{"formula": "quartz (SiO2)", "sg": "P3221", "case": "Au(Si) center, charge 0, spin 1/2, about C1 symmetry, nucleus: Au with 4 O at 1.88 to 1.92 Å, part of the defect, 1.88 Å from the atom with the most spin", "xc": "r²SCAN on HSE06 geometries", "remark": "transition-metal guests' couplings missed their lab check; the orbital term is left out, and may be large", "isotropic ¹⁹⁷Au hyperfine coupling a [MHz]": -58.5, "axial ¹⁹⁷Au hyperfine coupling b (A∥ = a + 2b) [MHz]": -13.6}
{"formula": "diamond cubic Si", "sg": "Fd-3m", "case": "Au on Si's site next to B on Si's site, charge 0, spin 1, about C1 symmetry, nucleus: Au with 1 B at 2.27 Å and 3 Si at 2.47 to 2.49 Å, part of the defect, 2.27 Å from the atom with the most spin", "xc": "HSE06", "remark": "transition-metal guests' couplings missed their lab check; the ground state is unsure; the orbital term is left out, and may be large", "isotropic ¹⁹⁷Au hyperfine coupling a [MHz]": 9.68, "axial ¹⁹⁷Au hyperfine coupling b (A∥ = a + 2b) [MHz]": -8.95}